Relaxed structures from a DFT study of the reaction SiH2Cl* → SiH2* + Cl* (decomposition of an adsorbed fragment; the group's Cl moves to a surface Ge atom that is three or more bonds from its site, and its Si atom bonds to a surface Ge atom that is two bonds from its site) at the two atoms of one dimer (Ge-SiH2Cl and Sn-Cl) on otherwise clean Ge(001)-2×1

They can include metastable forms and reference structures, such as a clean host or a free molecule. Learned potentials proposed many of the starting structures, and made any amorphous part.

A slab (Cl2Ge111H34SiSn), relaxed in r2SCAN+rVV10 with the first 64 atoms held:
149
Lattice="16.001 0 0 0 16.001 0 0 0 25" pbc="T T F"
H 2 0.829 6
H 6 0.829 6
H 10.001 0.829 6
H 14.001 0.829 6
H 2 3.171 6
H 6 3.171 6
H 10.001 3.171 6
H 14.001 3.171 6
H 2 4.829 6
H 6 4.829 6
H 10.001 4.829 6
H 14.001 4.829 6
H 2 7.171 6
H 6 7.171 6
H 10.001 7.171 6
H 14.001 7.171 6
H 2 8.83 6
H 6 8.83 6
H 10.001 8.83 6
H 14.001 8.83 6
H 2 11.172 6
H 6 11.172 6
H 10.001 11.172 6
H 14.001 11.172 6
H 2 12.83 6
H 6 12.83 6
H 10.001 12.83 6
H 14.001 12.83 6
H 2 15.172 6
H 6 15.172 6
H 10.001 15.172 6
H 14.001 15.172 6
Ge 2 2 7
Ge 6 2 7
Ge 10.001 2 7
Ge 14.001 2 7
Ge 2 6 7
Ge 6 6 7
Ge 10.001 6 7
Ge 14.001 6 7
Ge 2 10.001 7
Ge 6 10.001 7
Ge 10.001 10.001 7
Ge 14.001 10.001 7
Ge 2 14.001 7
Ge 6 14.001 7
Ge 10.001 14.001 7
Ge 14.001 14.001 7
Ge 0 2 8.414
Ge 4 2 8.414
Ge 8.001 2 8.414
Ge 12.001 2 8.414
Ge 0 6 8.414
Ge 4 6 8.414
Ge 8.001 6 8.414
Ge 12.001 6 8.414
Ge 0 10.001 8.414
Ge 4 10.001 8.414
Ge 8.001 10.001 8.414
Ge 12.001 10.001 8.414
Ge 0 14.001 8.414
Ge 4 14.001 8.414
Ge 8.001 14.001 8.414
Ge 12.001 14.001 8.414
Ge 4.012 -0.001 9.826
Ge 7.936 -0.001 9.825
Ge 15.935 0 9.823
Ge 4.055 3.998 9.819
Ge 7.985 3.998 9.82
Ge 12.056 4 9.828
Ge 15.987 3.998 9.821
Ge 4.013 7.999 9.823
Ge 7.962 8 9.831
Ge 12.027 7.997 9.822
Ge 15.936 8 9.83
Ge 4.056 12.005 9.816
Ge 7.988 12.005 9.818
Ge 12.065 12.004 9.821
Ge 15.991 12.004 9.82
Ge 12.006 15.999 9.831
Ge 1.965 -0.001 11.144
Ge 2.028 4 11.144
Ge 10.018 4.009 11.15
Ge 1.97 8 11.148
Ge 2.033 12.001 11.145
Ge 10.029 12.001 11.136
Ge 9.999 7.992 11.16
Ge 9.958 15.994 11.161
Ge 5.97 -0.001 11.332
Ge 13.97 -0.001 11.33
Ge 6.023 3.989 11.314
Ge 14.033 3.996 11.323
Ge 5.981 7.999 11.315
Ge 13.969 8 11.347
Ge 6.023 12.016 11.308
Ge 14.038 12.006 11.32
Ge 1.997 2 12.532
Ge 10 2.007 12.536
Ge 1.998 5.998 12.537
Ge 2.008 10.001 12.537
Ge 10.072 10.011 12.511
Ge 1.999 14.001 12.536
Ge 10.041 5.992 12.552
Ge 10 13.985 12.552
Ge 5.978 10.015 12.749
Ge 5.995 2.001 12.792
Ge 14.001 1.999 12.79
Ge 5.973 5.99 12.762
Ge 14.001 5.979 12.796
Ge 14.01 10.023 12.792
Ge 5.999 14 12.793
Ge 14.001 14.001 12.789
Ge 8.101 9.987 13.997
Ge 0.087 1.87 14.129
Ge 8.082 1.861 14.131
Ge 3.908 2.131 14.128
Ge 11.914 2.111 14.129
Ge 11.921 5.783 14.128
Ge 3.91 5.869 14.132
Ge 8.066 6.013 14.081
Ge 0.086 6.128 14.132
Ge 0.094 9.874 14.129
Ge 3.921 10.136 14.133
Ge 11.93 10.234 14.114
Ge 3.913 13.872 14.129
Ge 11.921 13.881 14.139
Ge 0.086 14.128 14.13
Ge 8.078 14.129 14.148
Ge 3.01 0 14.915
Ge 0.986 3.999 14.92
Ge 3.019 8.004 14.914
Ge 0.993 12.002 14.919
Ge 11.007 15.996 14.898
Ge 9.035 3.943 14.962
Ge 9.021 12.03 14.975
Ge 8.659 8.025 15.352
Sn 11.338 8.015 15.381
Ge 8.622 -0.001 15.744
Ge 3.38 3.998 15.747
Ge 0.626 8.002 15.747
Ge 0.62 15.999 15.743
Ge 11.426 3.951 15.774
Ge 3.388 12.006 15.75
Ge 11.428 12.04 15.787
H 6.084 8.331 17.271
Si 7.559 8.443 17.407
Cl 11.962 8.02 17.672
Cl 7.973 10.421 17.884
H 8.031 7.608 18.533

A slab (Cl2Ge111H34SiSn), relaxed in r2SCAN+rVV10 with the first 64 atoms held:
149
Lattice="16.001 0 0 0 16.001 0 0 0 25" pbc="T T F"
H 2 0.829 6
H 6 0.829 6
H 10.001 0.829 6
H 14.001 0.829 6
H 2 3.171 6
H 6 3.171 6
H 10.001 3.171 6
H 14.001 3.171 6
H 2 4.829 6
H 6 4.829 6
H 10.001 4.829 6
H 14.001 4.829 6
H 2 7.171 6
H 6 7.171 6
H 10.001 7.171 6
H 14.001 7.171 6
H 2 8.83 6
H 6 8.83 6
H 10.001 8.83 6
H 14.001 8.83 6
H 2 11.172 6
H 6 11.172 6
H 10.001 11.172 6
H 14.001 11.172 6
H 2 12.83 6
H 6 12.83 6
H 10.001 12.83 6
H 14.001 12.83 6
H 2 15.172 6
H 6 15.172 6
H 10.001 15.172 6
H 14.001 15.172 6
Ge 2 2 7
Ge 6 2 7
Ge 10.001 2 7
Ge 14.001 2 7
Ge 2 6 7
Ge 6 6 7
Ge 10.001 6 7
Ge 14.001 6 7
Ge 2 10.001 7
Ge 6 10.001 7
Ge 10.001 10.001 7
Ge 14.001 10.001 7
Ge 2 14.001 7
Ge 6 14.001 7
Ge 10.001 14.001 7
Ge 14.001 14.001 7
Ge 0 2 8.414
Ge 4 2 8.414
Ge 8.001 2 8.414
Ge 12.001 2 8.414
Ge 0 6 8.414
Ge 4 6 8.414
Ge 8.001 6 8.414
Ge 12.001 6 8.414
Ge 0 10.001 8.414
Ge 4 10.001 8.414
Ge 8.001 10.001 8.414
Ge 12.001 10.001 8.414
Ge 0 14.001 8.414
Ge 4 14.001 8.414
Ge 8.001 14.001 8.414
Ge 12.001 14.001 8.414
Ge 4.012 0 9.825
Ge 7.936 0 9.824
Ge 12.011 0 9.828
Ge 15.937 0 9.822
Ge 4.055 3.998 9.818
Ge 7.986 3.998 9.819
Ge 12.06 3.999 9.826
Ge 15.988 3.998 9.819
Ge 4.013 8 9.824
Ge 7.96 8.001 9.831
Ge 12.022 8 9.826
Ge 15.934 8.001 9.829
Ge 4.056 12.003 9.818
Ge 7.987 12.004 9.819
Ge 12.06 12.001 9.826
Ge 15.988 12.004 9.819
Ge 1.966 0 11.144
Ge 2.028 4 11.144
Ge 10.022 4.007 11.145
Ge 1.967 8.001 11.145
Ge 2.028 12.004 11.142
Ge 10.024 11.994 11.145
Ge 9.962 -0.001 11.152
Ge 9.992 7.999 11.168
Ge 5.97 0 11.33
Ge 13.973 0 11.329
Ge 6.024 3.988 11.312
Ge 14.036 3.996 11.322
Ge 5.981 8 11.316
Ge 13.968 8 11.349
Ge 6.024 12.012 11.312
Ge 14.037 12.003 11.323
Ge 1.999 2 12.532
Ge 10.002 2.007 12.534
Ge 2.001 5.999 12.533
Ge 10.047 5.988 12.544
Ge 2.001 10.006 12.528
Ge 10.049 10.01 12.541
Ge 2.001 14.002 12.536
Ge 10.005 13.994 12.538
Ge 5.996 2.001 12.791
Ge 14.005 1.999 12.789
Ge 5.975 5.988 12.758
Ge 14.01 5.979 12.795
Ge 5.975 10.012 12.76
Ge 14.011 10.021 12.798
Ge 5.996 14 12.788
Ge 14.008 14.001 12.788
Ge 0.09 1.871 14.131
Ge 8.084 1.864 14.128
Ge 3.91 2.131 14.128
Ge 11.916 2.113 14.125
Ge 11.928 5.774 14.121
Ge 3.911 5.868 14.122
Ge 8.072 6.014 14.064
Ge 0.095 6.13 14.135
Ge 0.098 9.868 14.133
Ge 8.075 9.989 14.062
Ge 3.907 10.133 14.116
Ge 11.927 10.225 14.122
Ge 3.914 13.868 14.132
Ge 11.922 13.89 14.129
Ge 0.09 14.127 14.132
Ge 8.081 14.142 14.129
Ge 3.013 -0.001 14.915
Ge 11.009 0 14.898
Ge 0.994 4 14.919
Ge 3.03 8 14.917
Ge 0.997 11.998 14.918
Ge 9.034 3.948 14.956
Ge 9.036 12.058 14.951
Ge 8.661 8.002 15.37
Sn 11.338 7.998 15.383
Ge 0.624 -0.001 15.745
Ge 8.621 0.001 15.743
Ge 3.386 4.003 15.745
Ge 3.392 11.994 15.746
Ge 11.426 3.95 15.772
Ge 0.632 8 15.761
Ge 11.426 12.051 15.772
Cl 5.57 8.245 17.277
Si 7.625 8.002 17.495
Cl 11.937 7.99 17.684
H 7.837 6.71 18.19
H 8.094 9.13 18.331

A slab (Cl2Ge111H34SiSn), relaxed in r2SCAN+rVV10 with the first 64 atoms held:
149
Lattice="16.001 0 0 0 16.001 0 0 0 25" pbc="T T F"
H 2 0.829 6
H 6 0.829 6
H 10.001 0.829 6
H 14.001 0.829 6
H 2 3.171 6
H 6 3.171 6
H 10.001 3.171 6
H 14.001 3.171 6
H 2 4.829 6
H 6 4.829 6
H 10.001 4.829 6
H 14.001 4.829 6
H 2 7.171 6
H 6 7.171 6
H 10.001 7.171 6
H 14.001 7.171 6
H 2 8.83 6
H 6 8.83 6
H 10.001 8.83 6
H 14.001 8.83 6
H 2 11.172 6
H 6 11.172 6
H 10.001 11.172 6
H 14.001 11.172 6
H 2 12.83 6
H 6 12.83 6
H 10.001 12.83 6
H 14.001 12.83 6
H 2 15.172 6
H 6 15.172 6
H 10.001 15.172 6
H 14.001 15.172 6
Ge 2 2 7
Ge 6 2 7
Ge 10.001 2 7
Ge 14.001 2 7
Ge 2 6 7
Ge 6 6 7
Ge 10.001 6 7
Ge 14.001 6 7
Ge 2 10.001 7
Ge 6 10.001 7
Ge 10.001 10.001 7
Ge 14.001 10.001 7
Ge 2 14.001 7
Ge 6 14.001 7
Ge 10.001 14.001 7
Ge 14.001 14.001 7
Ge 0 2 8.414
Ge 4 2 8.414
Ge 8.001 2 8.414
Ge 12.001 2 8.414
Ge 0 6 8.414
Ge 4 6 8.414
Ge 8.001 6 8.414
Ge 12.001 6 8.414
Ge 0 10.001 8.414
Ge 4 10.001 8.414
Ge 8.001 10.001 8.414
Ge 12.001 10.001 8.414
Ge 0 14.001 8.414
Ge 4 14.001 8.414
Ge 8.001 14.001 8.414
Ge 12.001 14.001 8.414
Ge 4.034 0 9.83
Ge 7.971 0.001 9.835
Ge 12.048 0.001 9.815
Ge 15.959 0 9.817
Ge 4.045 3.999 9.813
Ge 7.962 3.999 9.817
Ge 12.031 3.998 9.83
Ge 15.978 3.997 9.826
Ge 4.033 8 9.833
Ge 7.959 8.001 9.832
Ge 12.025 8.001 9.817
Ge 15.953 8.001 9.818
Ge 4.046 12.001 9.815
Ge 7.964 12.001 9.818
Ge 12.029 12.002 9.833
Ge 15.978 12.004 9.827
Ge 10.027 0.004 11.148
Ge 2.022 4 11.146
Ge 1.979 7.999 11.143
Ge 2.022 11.999 11.147
Ge 1.984 15.999 11.144
Ge 9.987 4.013 11.151
Ge 10.002 8.006 11.153
Ge 9.986 11.987 11.159
Ge 5.998 0.001 11.337
Ge 14.003 0 11.32
Ge 5.999 4.001 11.312
Ge 14.009 3.985 11.32
Ge 5.995 8.002 11.347
Ge 13.984 8.002 11.314
Ge 6.002 12 11.315
Ge 14.007 12.015 11.323
Ge 2 1.998 12.533
Ge 9.997 2.009 12.542
Ge 1.998 6.001 12.535
Ge 9.96 6.009 12.53
Ge 1.997 9.997 12.536
Ge 9.955 9.994 12.549
Ge 2 14 12.534
Ge 10 14 12.536
Ge 5.995 2.008 12.784
Ge 14.004 1.993 12.793
Ge 6 5.983 12.786
Ge 14.032 5.989 12.758
Ge 6.004 10.018 12.794
Ge 14.03 10.012 12.764
Ge 5.994 13.996 12.781
Ge 14.003 14.008 12.794
Ge 11.922 1.824 14.14
Ge 0.091 1.865 14.13
Ge 3.912 2.133 14.127
Ge 8.074 2.129 14.129
Ge 3.914 5.872 14.122
Ge 8.087 5.885 14.11
Ge 11.93 5.928 14.052
Ge 0.089 6.132 14.134
Ge 0.09 9.868 14.136
Ge 3.914 10.135 14.123
Ge 8.083 10.105 14.138
Ge 11.93 10.075 14.069
Ge 3.914 13.869 14.127
Ge 8.078 13.876 14.118
Ge 0.09 14.133 14.13
Ge 11.918 14.177 14.137
Ge 3.02 0 14.914
Ge 8.974 0 14.913
Ge 10.947 3.892 14.926
Ge 0.982 3.998 14.916
Ge 3.02 8.004 14.914
Ge 0.985 12.001 14.919
Ge 10.941 12.112 14.931
Ge 8.442 7.986 15.347
Sn 11.109 7.995 15.456
Ge 0.629 -0.002 15.748
Ge 3.373 4.006 15.739
Ge 8.566 4.007 15.741
Ge 3.377 12 15.744
Ge 8.562 12.008 15.75
Ge 11.36 0 15.762
Ge 0.621 7.999 15.756
H 6.126 7.927 17.557
Si 7.612 7.909 17.569
Cl 12.009 7.949 17.646
H 8.086 6.7 18.281
Cl 8.256 9.563 18.611

A slab (Cl2Ge111H34SiSn), relaxed in r2SCAN+rVV10 with the first 64 atoms held:
149
Lattice="16.001 0 0 0 16.001 0 0 0 25" pbc="T T F"
H 2 0.829 6
H 6 0.829 6
H 10.001 0.829 6
H 14.001 0.829 6
H 2 3.171 6
H 6 3.171 6
H 10.001 3.171 6
H 14.001 3.171 6
H 2 4.829 6
H 6 4.829 6
H 10.001 4.829 6
H 14.001 4.829 6
H 2 7.171 6
H 6 7.171 6
H 10.001 7.171 6
H 14.001 7.171 6
H 2 8.83 6
H 6 8.83 6
H 10.001 8.83 6
H 14.001 8.83 6
H 2 11.172 6
H 6 11.172 6
H 10.001 11.172 6
H 14.001 11.172 6
H 2 12.83 6
H 6 12.83 6
H 10.001 12.83 6
H 14.001 12.83 6
H 2 15.172 6
H 6 15.172 6
H 10.001 15.172 6
H 14.001 15.172 6
Ge 2 2 7
Ge 6 2 7
Ge 10.001 2 7
Ge 14.001 2 7
Ge 2 6 7
Ge 6 6 7
Ge 10.001 6 7
Ge 14.001 6 7
Ge 2 10.001 7
Ge 6 10.001 7
Ge 10.001 10.001 7
Ge 14.001 10.001 7
Ge 2 14.001 7
Ge 6 14.001 7
Ge 10.001 14.001 7
Ge 14.001 14.001 7
Ge 0 2 8.414
Ge 4 2 8.414
Ge 8.001 2 8.414
Ge 12.001 2 8.414
Ge 0 6 8.414
Ge 4 6 8.414
Ge 8.001 6 8.414
Ge 12.001 6 8.414
Ge 0 10.001 8.414
Ge 4 10.001 8.414
Ge 8.001 10.001 8.414
Ge 12.001 10.001 8.414
Ge 0 14.001 8.414
Ge 4 14.001 8.414
Ge 8.001 14.001 8.414
Ge 12.001 14.001 8.414
Ge 4.034 0 9.831
Ge 7.971 0 9.836
Ge 12.046 0 9.818
Ge 15.96 0 9.817
Ge 4.043 3.999 9.814
Ge 7.963 3.999 9.817
Ge 12.032 3.998 9.832
Ge 15.978 3.997 9.827
Ge 4.031 8 9.831
Ge 7.959 8.001 9.831
Ge 12.028 8 9.817
Ge 15.955 8 9.817
Ge 4.043 12.003 9.814
Ge 7.963 12.002 9.817
Ge 12.032 12.002 9.832
Ge 15.976 12.006 9.825
Ge 1.984 0.002 11.145
Ge 2.021 4.004 11.148
Ge 1.979 8.003 11.143
Ge 10.004 8 11.15
Ge 2.018 12.004 11.145
Ge 10.024 -0.002 11.154
Ge 9.989 4.012 11.154
Ge 9.988 11.987 11.153
Ge 5.999 -0.001 11.34
Ge 14.003 0 11.322
Ge 5.999 3.998 11.31
Ge 14.01 3.987 11.324
Ge 5.994 8 11.342
Ge 13.986 8.001 11.314
Ge 5.999 12.001 11.311
Ge 14.009 12.014 11.324
Ge 2.001 2.001 12.534
Ge 9.996 2.006 12.543
Ge 2.002 6.005 12.536
Ge 9.96 6.008 12.535
Ge 1.999 10.004 12.528
Ge 9.961 9.993 12.535
Ge 2 14.004 12.536
Ge 9.994 13.992 12.542
Ge 5.992 2.006 12.785
Ge 14.008 1.994 12.796
Ge 5.999 5.982 12.781
Ge 14.038 5.991 12.765
Ge 5.998 10.018 12.783
Ge 14.038 10.01 12.766
Ge 5.992 13.993 12.786
Ge 14.006 14.007 12.796
Ge 11.922 1.824 14.138
Ge 0.094 1.867 14.134
Ge 3.911 2.133 14.13
Ge 8.073 2.128 14.129
Ge 3.917 5.868 14.116
Ge 8.082 5.888 14.111
Ge 11.932 5.927 14.058
Ge 0.099 6.136 14.142
Ge 0.101 9.864 14.139
Ge 3.909 10.131 14.107
Ge 8.082 10.109 14.109
Ge 11.932 10.074 14.06
Ge 3.912 13.862 14.132
Ge 8.073 13.871 14.131
Ge 0.092 14.131 14.135
Ge 11.919 14.175 14.137
Ge 8.973 0 14.921
Ge 10.946 3.892 14.927
Ge 0.992 4 14.918
Ge 3.043 8 14.926
Ge 0.993 11.999 14.917
Ge 10.945 12.108 14.93
Ge 3.021 15.998 14.916
Ge 8.435 7.999 15.325
Sn 11.101 7.999 15.451
Ge 3.383 4.009 15.743
Ge 8.565 4.01 15.742
Ge 3.385 11.985 15.743
Ge 8.563 11.986 15.743
Ge 0.631 15.999 15.75
Ge 11.364 0 15.76
Ge 0.633 8.001 15.773
Cl 5.476 8.399 17.345
Si 7.522 8.033 17.51
Cl 11.945 7.994 17.668
H 7.671 6.732 18.202
H 8.073 9.128 18.339

A slab (Cl2Ge111H34SiSn), relaxed in r2SCAN+rVV10 with the first 64 atoms held:
149
Lattice="16.001 0 0 0 16.001 0 0 0 25" pbc="T T F"
H 2 0.829 6
H 6 0.829 6
H 10.001 0.829 6
H 14.001 0.829 6
H 2 3.171 6
H 6 3.171 6
H 10.001 3.171 6
H 14.001 3.171 6
H 2 4.829 6
H 6 4.829 6
H 10.001 4.829 6
H 14.001 4.829 6
H 2 7.171 6
H 6 7.171 6
H 10.001 7.171 6
H 14.001 7.171 6
H 2 8.83 6
H 6 8.83 6
H 10.001 8.83 6
H 14.001 8.83 6
H 2 11.172 6
H 6 11.172 6
H 10.001 11.172 6
H 14.001 11.172 6
H 2 12.83 6
H 6 12.83 6
H 10.001 12.83 6
H 14.001 12.83 6
H 2 15.172 6
H 6 15.172 6
H 10.001 15.172 6
H 14.001 15.172 6
Ge 2 2 7
Ge 6 2 7
Ge 10.001 2 7
Ge 14.001 2 7
Ge 2 6 7
Ge 6 6 7
Ge 10.001 6 7
Ge 14.001 6 7
Ge 2 10.001 7
Ge 6 10.001 7
Ge 10.001 10.001 7
Ge 14.001 10.001 7
Ge 2 14.001 7
Ge 6 14.001 7
Ge 10.001 14.001 7
Ge 14.001 14.001 7
Ge 0 2 8.414
Ge 4 2 8.414
Ge 8.001 2 8.414
Ge 12.001 2 8.414
Ge 0 6 8.414
Ge 4 6 8.414
Ge 8.001 6 8.414
Ge 12.001 6 8.414
Ge 0 10.001 8.414
Ge 4 10.001 8.414
Ge 8.001 10.001 8.414
Ge 12.001 10.001 8.414
Ge 0 14.001 8.414
Ge 4 14.001 8.414
Ge 8.001 14.001 8.414
Ge 12.001 14.001 8.414
Ge 4.034 -0.001 9.83
Ge 7.971 0 9.835
Ge 12.047 -0.001 9.817
Ge 15.959 0 9.817
Ge 4.045 3.999 9.814
Ge 7.964 3.999 9.819
Ge 12.029 3.999 9.833
Ge 15.977 3.997 9.828
Ge 4.032 8 9.832
Ge 7.959 8.001 9.831
Ge 12.026 8 9.816
Ge 15.954 8 9.818
Ge 4.044 12.003 9.813
Ge 7.964 12.002 9.817
Ge 12.034 12.003 9.829
Ge 15.978 12.005 9.827
Ge 1.984 0.001 11.144
Ge 2.022 4.003 11.148
Ge 1.979 8.001 11.144
Ge 2.022 12.002 11.147
Ge 9.991 11.989 11.15
Ge 9.987 4.014 11.161
Ge 10.003 7.996 11.151
Ge 10.025 15.999 11.151
Ge 5.999 0 11.338
Ge 14.003 0 11.321
Ge 6 4 11.314
Ge 14.008 3.987 11.323
Ge 5.994 7.999 11.344
Ge 13.984 8 11.314
Ge 5.999 12.002 11.31
Ge 14.009 12.016 11.322
Ge 2.001 2.001 12.534
Ge 10.001 2.002 12.54
Ge 1.998 6.004 12.538
Ge 9.954 6.009 12.548
Ge 1.999 10 12.534
Ge 9.967 9.994 12.527
Ge 2.001 14.003 12.535
Ge 9.996 13.992 12.539
Ge 5.994 2.005 12.784
Ge 14.006 1.993 12.795
Ge 6.002 5.983 12.79
Ge 14.028 5.991 12.765
Ge 6 10.018 12.781
Ge 14.032 10.011 12.763
Ge 5.994 13.995 12.784
Ge 14.005 14.008 12.795
Ge 11.923 1.823 14.139
Ge 0.092 1.865 14.132
Ge 3.913 2.133 14.129
Ge 8.077 2.129 14.124
Ge 3.917 5.868 14.126
Ge 8.079 5.892 14.133
Ge 11.928 5.929 14.068
Ge 0.089 6.131 14.137
Ge 0.093 9.868 14.135
Ge 3.916 10.131 14.121
Ge 8.089 10.108 14.097
Ge 11.93 10.07 14.059
Ge 3.914 13.867 14.129
Ge 8.076 13.874 14.128
Ge 0.091 14.133 14.132
Ge 11.918 14.177 14.137
Ge 3.022 -0.001 14.915
Ge 8.974 0.002 14.918
Ge 10.943 3.889 14.927
Ge 0.986 3.997 14.919
Ge 3.022 8 14.915
Ge 0.987 12.001 14.918
Ge 10.949 12.107 14.928
Ge 8.435 8.011 15.338
Sn 11.1 8.003 15.463
Ge 0.631 -0.001 15.749
Ge 3.378 4.004 15.746
Ge 8.566 3.998 15.75
Ge 3.379 11.995 15.743
Ge 8.565 11.985 15.732
Ge 11.365 0 15.762
Ge 0.624 8 15.757
H 5.989 8.464 17.307
Si 7.44 8.193 17.483
Cl 11.986 8.03 17.658
H 8.048 9.284 18.279
Cl 7.622 6.434 18.539
